{"formula": "TiBaAs₂O₈", "sg": "P3̄, no. 147", "case": "N_O center (4-fold site), substitution level 1/24", "xc": "HSE06", "remark": "doubtful", "theoretical largest energy gap near the Fermi level [eV]": 1.917}
{"formula": "PbSrTeO₆", "sg": "P312, no. 149", "case": "neutral Oᵢ center, calculated in a cell of 27 atoms", "xc": "GW (G0W0 from PBEsol)", "theoretical largest energy gap near the Fermi level [eV]": 2.812, "theoretical HOMO-LUMO gap [eV]": 2.812}
{"formula": "Mg3ZnSn2O8", "sg": "Imm2", "case": "neutral O vacancy (next to 2 Mg, 1 Sn and 1 Zn), 28-atom cell", "xc": "LC-ωPBE", "theoretical largest energy gap near the Fermi level [eV]": 7.630, "theoretical HOMO-LUMO gap [eV]": 7.630}
{"formula": "Cd₆STe₅", "sg": "C222, no. 21", "case": "neutral V_Te center (site 1 of 3), calculated in a cell of 24 atoms", "xc": "GW (G0W0 from r2SCAN)", "theoretical largest energy gap near the Fermi level [eV]": 1.741, "theoretical HOMO-LUMO gap [eV]": 1.741}
{"formula": "Pb₄Mg₂S₃Se₃", "sg": "P1, no. 1", "case": "Cl_S center (site 2 of 3), substitution level 1/6", "xc": "HSE06", "theoretical largest energy gap near the Fermi level [eV]": 0.964, "theoretical HOMO-LUMO gap [eV]": 0.000}
{"formula": "Na₂KCsTe₂", "sg": "P4mm, no. 99", "case": "neutral V_Cs center, calculated in a cell of 24 atoms", "xc": "PBEsol", "theoretical largest energy gap near the Fermi level [eV]": 2.008, "theoretical HOMO-LUMO gap [eV]": 0.000}
{"formula": "Ge9Si", "sg": "Cm", "case": "Sb substituting for Ge (site 4 of 9), 1 in 45", "xc": "HSE06", "theoretical largest energy gap near the Fermi level [eV]": 0.780, "theoretical HOMO-LUMO gap [eV]": 0.000}
{"formula": "rhombohedral Al4C3", "sg": "R-3m", "measured": "band gap 2.0 eV (approximate value)", "xc": "HSE06", "theoretical largest energy gap near the Fermi level [eV]": 2.171, "theoretical HOMO-LUMO gap [eV]": 2.171}
{"formula": "germanium diselenide", "sg": "I4̄2d, no. 122", "measured": "GeSe2 (amorphous): optical gap 2.1 eV (298 K)", "xc": "HSE06", "theoretical largest energy gap near the Fermi level [eV]": 2.650, "theoretical HOMO-LUMO gap [eV]": 2.650}
{"formula": "Sn₂GeSiO₈", "sg": "C2, no. 5", "case": "Sb_Sn center, substitution level 1/4", "xc": "HSE06", "theoretical largest energy gap near the Fermi level [eV]": 1.962, "theoretical HOMO-LUMO gap [eV]": 1.490, "total magnetization of the cell [μB]": 1, "highest spin moment of any atom [μB]": 0.235}
{"formula": "lutetium fluoride", "sg": "Pm3̄m, no. 221", "case": "neutral Luᵢ center, calculated in a cell of 32 atoms", "xc": "PBEsol", "theoretical largest energy gap near the Fermi level [eV]": 4.310, "theoretical HOMO-LUMO gap [eV]": 0.477}
{"formula": "Y2Sc3In3N8", "sg": "P-4m2", "case": "neutral Y-on-In antisite (site 1 of 3), 32-atom cell", "xc": "PBEsol", "theoretical largest energy gap near the Fermi level [eV]": 0.695, "theoretical HOMO-LUMO gap [eV]": 0.695}